Compound & Space group & Theory & Result \\
\hline
Cs$_3$TiF$_8$ & Cmcm & r2SCAN & average partial charge on cesium by Bader partitioning 0.95 e; average partial charge on titanium by Bader partitioning 2.54 e; average partial charge on fluorine by Bader partitioning -0.67 e \\
Ba$_2$PoO$_4$ & I4/mmm & r2SCAN & average partial charge on barium by Bader partitioning 1.56 e; average partial charge on polonium by Bader partitioning 2.33 e; average partial charge on oxygen by Bader partitioning -1.36 e \\
C$_{10}$H$_{18}$Cu$_2$N$_4$O$_{10}$ & P$\bar{1}$ & r2SCAN+rVV10 & average partial charge on nitrogen by Bader partitioning -1.16 e; average partial charge on hydrogen by Bader partitioning 0.44 e; average partial charge on copper by Bader partitioning 1.16 e; average partial charge on carbon by Bader partitioning 0.69 e; average partial charge on oxygen by Bader partitioning -1.25 e \\
CePt$_4$B & P6/mmm & r2SCAN & average partial charge on cerium by Bader partitioning 1.72 e; average partial charge on platinum by Bader partitioning -0.51 e; average partial charge on boron by Bader partitioning 0.31 e \\